DFT results

Task: estimate the r²SCAN+U result for FeCu<sub>15</sub>Lu<sub>16</sub>O<sub>48</sub> (space group P1) (remark: the magnetic order is undecided).
Answer: highest magnetic moment on any atom 3.18 μB, magnetisation μ<sub>0M</sub> 0.00 T and E(lowest non-FM order) − E(FM) -9 meV per magnetic atom